{"formula": "CsBePO4", "sg": "Pnma", "xc": "r²SCAN", "ε∞": 2.63}
{"formula": "CaMgAsI", "sg": "R-3m", "xc": "HSE06+D3", "ΔEf [eV/atom]": -1.37}